Calculated properties

monoclinic HgI4Pb2 (C2/m) was studied in rSCAN (remark: doubtful: it includes the strain energy of another functional's geometry), where its formation energy equals -0.74 eV per atom. Within RPA@r2SCAN, AgInTe2O8 (C2/m) is found to have a formation energy of -0.96 eV per atom. Within DFT (r2SCAN), hexagonal Pt5Rh (P-62m) is found to have a formation energy of 0.06 eV per atom. orthorhombic MgO6Si2Zn (I222) was studied in DFT (LDA) (remark: doubtful: it includes the strain energy of another functional's geometry), where its formation energy equals -2.81 eV per atom. Within DFT (r2SCAN), monoclinic As4Ca3In2 (C2/m) is found to have a formation energy of -0.98 eV per atom. K2SeI4 (I4/mmm) was studied in RPA@r2SCAN, where its formation energy equals -1.08 eV per atom. cubic AuMoZr2 (Fm-3m) was studied in PET-OMat-S (machine-learned potential), where its formation energy equals -0.28 eV per atom. Within revTPSS, tetragonal Fr2H3Rb (I4/mmm) is found to have a formation energy of -0.17 eV per atom. Within DFT-PBEsol, rhombohedral Ga3In2P4Sb (R3m) is found to have a formation energy of -0.22 eV per atom. cubic strontium aluminum niobate (Sr2AlNbO6) (Fm-3m) was studied in DFT-PBEsol, where its formation energy equals -3.10 eV per atom. Within rMS-RPBEl, NaICl2 (C2/c) is found to have a formation energy of -0.95 eV per atom. monoclinic Ba2ClN2 (C2/c) was studied in hybrid DFT (HSE06), where its formation energy equals -1.24 eV per atom. cubic KNaPRb (F-43m) was studied in SCAN+rVV10, where its formation energy equals -0.34 eV per atom. Within DFT-PBEsol, NaLiSe (R-3m) is found to have a formation energy of -1.03 eV per atom. HfMnCoGe (F-43m) was studied in DFT-PBEsol, where its formation energy equals -0.39 eV per atom. Within hybrid DFT (HSE06), rhombohedral cadmium cyanamide (CdCN2) (R-3m) (remark: doubtful: it includes the strain energy of another functional's geometry) is found to have a formation energy of 0.08 eV per atom.